| compound | symmetry | system | method | remark | result |
|---|---|---|---|---|---|
| LaNiRhSbSn | P4/nmm | (100) surface, 6.6 Å film | HSE12s+SOC | - | electron work function 3.97 eV |
| HfMoN | P4/nmm | (100) surface, 9.5 Å film | HSE06 | - | theoretical band gap Eg 0.00 eV |
| ScBi2S4Cl | C2/m | I substituting for S (next to 1 Bi and 2 Sc), 1 in 12 | r²SCAN | - | a-axis length 12.81 Å; b-axis length 3.982 Å; average distance from the dopant site to its 3 nearest neighbors 3.091 Å; ΔV_atom/V_atom 4.586 % |
| Ga2SSe2 | I4_1md | neutral point defect V_Se, 30-atom cell | HLE17 | - | theoretical widest band gap in the vicinity of the Fermi level 1.607 eV; theoretical ε(lowest unoccupied) − ε(highest occupied) 1.607 eV |
| Mn3Fe2Ge3 | Fmmm | - | rVV10 | - | incompressibility 190 GPa |
| Ge2WZr2 | P4/mbm | - | PET-OMAD-S (machine-learned potential) | without LO-TO splitting | maximum zone-center phonon frequency (no LO-TO splitting) 296 1/cm |
| Al3GaO16Sb4 | C2 | - | r²SCAN | - | electron band mass 0.30 m_e |
| PdIn | C2/m | neutral In vacancy (next to 5 In and 6 Pd), 30-atom cell, In-rich | MACE-MPA-0 (machine-learned potential) | - | formation energy E_f 1.69 eV |